DFT results

SnGeSi10 (space group Pmm2), Pb substituting for Sn, 1 in 4 by HISS -> calculated largest energy gap near the Fermi level 0.958 eV, calculated energy gap between occupied and unoccupied states 0.958 eV
ThPtIn(10-10) slab (space group P-62m), t<sub>film</sub> = 6.5 Å by PBEsol -> work function φ 3.20 eV